DFT results

CaCuP (P63/mmc, hexagonal)
functional: DFT-r2SCAN
density ρ: 4.07 g/cm^3
ΔE vs. competing phases: -131 meV/atom
cohesive energy of the solid: 4.12 eV/atom
total density of states (TDOS) at EF: 0.04 per eV per atom